CdMnTe2 (Cm) / PBEsol / shortest distance from Cd to its first shell of neighbours: 2.780 Å / longest distance from Cd to its first shell of neighbours: 2.801 Å